DFT results

orthorhombic In4Rh2Sc5(010) (#55), terminated by Sc over In by r²SCAN -> WF 3.40 eV